Calculated properties

FeLiP (space group P4/nmm) (+1.5% uniaxial deformation along [001]) was studied in LDA (VWN), where its computed band gap equals 0.0 eV.
ordered In0.75Ga0.25Bi (space group P-43m) was studied in DFT-LDA, where its computed band gap equals 0.0 eV.
Within DFT (PBE), ScBO3 (space group Pmmn) is found to have a computed band gap of 3.3 eV.
Within r2SCAN meta-GGA, a sheet of VCl3 (+4.5% biaxial strain in its plane) is found to have a computed band gap of 0.0 eV.